## interstitial H near the interface of Si3N4 on the polar faces of GaN, 1.8 Å into the amorphous Si3N4 from interface 2, the N face, (000-1), of GaN against Si3N4, bonded to 1 N at charge +1, bonded to 1 Si at charge -1, Fermi level at the VBM of GaN, against H2 molecules
HSE06 hybrid DFT results
remark: one site in one model; not checked against measurements
defect formation energy in charge state +1: -3.54 eV

## N/Ti-terminated TiN(100) with adsorbed Ti(HCl)(NH₂)
r2SCAN+rVV10//rev-vdW-DF2 results
remark: the same calculation in rev-vdW-DF2 missed its lab check; some starts fell apart, so it may be short-lived
formation energy relative to Ti(s), HCl(g), NH₃(g) and H₂(g): -0.39 eV

## interstitial H near the interface of pseudomorphic Si0.75Ge0.25 on Si(001), 1.3 Å into the Si0.75Ge0.25 from interface 1, bonded to 2 Si at charge +1, bonded to 1 Si at charge -1, Fermi level at the VBM of Si0.75Ge0.25, against H2 molecules
HSE06 hybrid DFT results
remark: one site in one model; not checked against measurements
defect formation energy in charge state 0: 1.81 eV
defect formation energy in charge state -1: 2.14 eV

## Al(hfac) adsorbed on Al-terminated θ-CuAl2(001), hfac: hexafluoroacetylacetonate
optB88-vdW//rev-vdW-DF2 results
remark: the same calculation in rev-vdW-DF2 missed its lab check
formation energy with Al(s), H₂O(g), CH₄(g), HF(g) and H₂(g) as reference species: 6.42 eV

## SiI₂N(CH₃)₂ adspecies on the Si termination of tetragonal WSi₂(112)
optB88-vdW//rev-vdW-DF2 results
remark: the same calculation in rev-vdW-DF2 missed its lab check
E_form relative to CH₄, NH₃, SiH₄, HI and H₂ gases: -2.03 eV

## SiH₂OH/W(110)
optB88-vdW//rev-vdW-DF2 results
remark: the same calculation in rev-vdW-DF2 missed its lab check
formation energy E_f with respect to gaseous H₂O, SiH₄ and H₂: -2.94 eV

## oxygen vacancy near the interface of silicon (001) with HfO₂, 2.6 Å into the amorphous HfO2 from interface 2, the lower (001) face of Si against HfO2, at a site bonded to 3 Hf, Fermi level at the VBM of Si, against O2 molecules
r2SCAN meta-GGA results
remark: one site in one model; not checked against measurements
defect formation energy in charge state +1: 5.09 eV
defect formation energy in charge state 0: 6.42 eV

## interstitial O₂ molecule in amorphous In-Ga-Zn oxide (In:Ga:Zn = 1:3:2), at a site beside a void where it rests at charge 0 as a triplet O2 molecule, with O bonded to no metal, and O bonded to no metal, Fermi level at the conduction band minimum, against O2 gas
HSE06 hybrid DFT results
remark: a learned potential made the glass; not checked against measurements, and a related check on crystals missed; without dispersion; one site in one model
formation energy in charge state 0: 1.08 eV
formation energy in charge state -1: -0.17 eV
formation energy in charge state -2: -0.54 eV

## oxygen vacancy near the a-HfO₂/a-InGa₃Zn₂O₈ interface, 1.0 Å into the amorphous HfO2 from interface 1, at a site bonded to 3 Hf, Fermi level at the VBM of amorphous InGa3Zn2O8, against O2 molecules
HISS results
remark: one site in one model; includes a wider rearrangement of the stack; a lower structure may be missing; not checked against measurements
defect formation energy in charge state +2: -3.88 eV

## interstitial H near the a-SiO₂/a-InGaZnO₄ interface, 5.3 Å into the amorphous InGaZnO4 from interface 1, bonded to 1 O at charge +1, bonded to 1 Ga at charge -1, Fermi level at the VBM of amorphous InGaZnO4, against H2 molecules
r2SCAN meta-GGA results
remark: one site in one model; not checked against measurements
defect formation energy in charge state +1: -2.00 eV
defect formation energy in charge state -1: 3.03 eV

## F interstitial in amorphous InGaZnO₄, at a site where it rests at charge -1 as a fluoride ion, with F bonded to Zn at 1.95 Å, Ga at 2.06 Å, Zn at 2.43 Å, Fermi level at the conduction band minimum, against ½F2
r2SCAN meta-GGA results
remark: a learned potential made the glass; not checked against measurements; one site in one model; includes a lasting rearrangement of the glass
formation energy in charge state -1: -3.09 eV

## Cl on O's site in amorphous Ga-Zn oxide (Ga:Zn = 1:1), at an O site originally bonded to Ga at 1.84 Å, Ga at 1.86 Å, Zn at 1.94 Å, Fermi level at the conduction band minimum, against ½Cl2 and ½O2
DD-PBE0 results
remark: a learned potential made the glass; not checked against measurements; one site in one model
formation energy in charge state +1: 3.06 eV

## OH adsorbed on an aluminum-terminated RuAl(100) slab precovered with 20.5 oxygen atoms per nm², 1.07 nm² cell
RPBE//rev-vdW-DF2 results
remark: the same calculation in rev-vdW-DF2 missed its lab check on clean surfaces; the surface itself rearranges; the layer rearranges into a higher form than its reference, and a lower one may exist; an adsorbed state may be short-lived; the layer has a lower arrangement that the search missed; may include a further rebuilding of the surface
E_form using H₂O gas and H₂ gas as references: -1.82 eV
coverage-induced change in adsorption energy from the clean surface (positive if weaker): -0.75 eV

## adsorbed COOH on Mo(110) with preadsorbed F at 10.7 atoms/nm², 1.12 nm² cell
optB88-vdW//rev-vdW-DF2 results
remark: the same calculation in rev-vdW-DF2 missed its lab check on clean surfaces; the layer rearranges into a higher form than its reference, and a lower one may exist; the layer has a lower arrangement that the search missed
formation energy E_f with respect to gaseous H₂O, CH₄ and H₂: 0.51 eV
coverage-induced change in adsorption energy from the clean surface (positive if weaker): 0.00 eV

## Ru(cyclo[C(C(CH3)2)CHCHC(CH3)CHCH])(tmm) adsorbed on Ru(0001), tmm: trimethylenemethane
optB88-vdW//rev-vdW-DF2 results
remark: the same calculation in rev-vdW-DF2 missed its lab check
formation energy relative to Ru(s), CH₄(g) and H₂(g): 10.24 eV

## CH3C(O)CC(CH3)O adsorbed on Al/Rh-terminated RhAl(110)
r2SCAN+rVV10//rev-vdW-DF2 results
remark: the same calculation in rev-vdW-DF2 missed its lab check
formation energy E_f with respect to gaseous CH₄, H₂O and H₂: 4.92 eV